Compound; Case; Method; Calculated largest eigenvalue gap in the neighborhood of the Fermi level [eV]; Calculated HOMO-LUMO gap [eV]
PtS4Se2Sn2; neutral sulfur-site vacancy (site 2 of 4) in a sheet, 27-atom host supercell; HSE12; 1.628; 1.628